First-principles data

Cs2N3Br (P4/mbm) by PET-OMat-S (machine-learned potential) → C44 4.40 GPa, Poisson's ratio from the Hill-averaged bulk and shear moduli 0.280, speed of sound (longitudinal, polycrystalline) 2.513 km s⁻¹, vt (polycrystal) 1.388 km s⁻¹, Debye characteristic temperature from elastic data 149.7 K
CaRu2S6 (calcium ruthenium sulfide) (P-31m) by MACE-MPA-0 (machine-learned potential) → C44 36.48 GPa, maximum phonon frequency at Γ (simulation cell) 319.7 cm^-1, Poisson's ratio from the Hill-averaged bulk and shear moduli 0.329, speed of sound (longitudinal, polycrystalline) 5.109 km s⁻¹, vt (polycrystal) 2.580 km s⁻¹, Debye characteristic temperature from elastic data 322.1 K
Pd9InSb2 (palladium indium antimonide) (P-3m1) by MACE-MPA-0 (machine-learned potential) → C44 38.63 GPa, Poisson's ratio from the Hill-averaged bulk and shear moduli 0.356, speed of sound (longitudinal, polycrystalline) 4.276 km s⁻¹, vt (polycrystal) 2.020 km s⁻¹, Debye characteristic temperature from elastic data 264.7 K
GaSnO2 (gallium tin oxide) (R-3m) by SevenNet-0 (machine-learned potential) → C44 22.29 GPa, Poisson's ratio from the Hill-averaged bulk and shear moduli 0.334, speed of sound (longitudinal, polycrystalline) 5.006 km s⁻¹, vt (polycrystal) 2.502 km s⁻¹, Debye characteristic temperature from elastic data 347.3 K
intermetallic Be5Ti (P6/mmm) by SevenNet-l3i5 (machine-learned potential) → C44 101.2 GPa, Poisson's ratio from the Hill-averaged bulk and shear moduli 0.204, speed of sound (longitudinal, polycrystalline) 8.743 km s⁻¹, vt (polycrystal) 5.333 km s⁻¹, Debye characteristic temperature from elastic data 834.7 K
intermetallic NbWMo2 (P4/mmm) by PET-OMAD-S (machine-learned potential) → C44 74.96 GPa, Poisson's ratio from the Hill-averaged bulk and shear moduli 0.335, speed of sound (longitudinal, polycrystalline) 5.449 km s⁻¹, vt (polycrystal) 2.713 km s⁻¹, Debye characteristic temperature from elastic data 360.6 K
ScTiN (scandium titanium nitride) (P3m1) by PET-OMAD-S (machine-learned potential) → C44 55.50 GPa, Poisson's ratio from the Hill-averaged bulk and shear moduli 0.248, speed of sound (longitudinal, polycrystalline) 7.305 km s⁻¹, vt (polycrystal) 4.230 km s⁻¹, Debye characteristic temperature from elastic data 584.7 K
La2TeS (R-3m) by SevenNet-l3i5 (machine-learned potential) → C44 42.02 GPa, Poisson's ratio from the Hill-averaged bulk and shear moduli 0.321, speed of sound (longitudinal, polycrystalline) 3.861 km s⁻¹, vt (polycrystal) 1.984 km s⁻¹, Debye characteristic temperature from elastic data 213.7 K
CrAlF6 (chromium aluminum fluoride) (R-3) by DFT (PBEsol) → C44 71.97 GPa, largest local magnetic moment (spin contribution) 2.502 Bohr magnetons, Poisson's ratio from the Hill-averaged bulk and shear moduli 0.040, speed of sound (longitudinal, polycrystalline) 5.497 km s⁻¹, vt (polycrystal) 3.806 km s⁻¹, Debye characteristic temperature from elastic data 547.7 K
Zn2PAt (I-42d) by PET-MAD-S 1.6+D3(BJ) (machine-learned potential) → C44 27.48 GPa, Poisson's ratio from the Hill-averaged bulk and shear moduli 0.308, speed of sound (longitudinal, polycrystalline) 3.480 km s⁻¹, vt (polycrystal) 1.834 km s⁻¹, Debye characteristic temperature from elastic data 205.9 K
Ba2SeF2 (I4/mmm) by PET-MAD-S 1.6+D3(BJ) (machine-learned potential) → C44 17.61 GPa, Poisson's ratio from the Hill-averaged bulk and shear moduli 0.285, speed of sound (longitudinal, polycrystalline) 3.830 km s⁻¹, vt (polycrystal) 2.101 km s⁻¹, Debye characteristic temperature from elastic data 241.3 K
MgZn2Sc2O6 (magnesium zinc scandium oxide) (R3m) by SevenNet-l3i5 (machine-learned potential) → C44 47.70 GPa, Poisson's ratio from the Hill-averaged bulk and shear moduli 0.332, speed of sound (longitudinal, polycrystalline) 7.118 km s⁻¹, vt (polycrystal) 3.571 km s⁻¹, Debye characteristic temperature from elastic data 512.9 K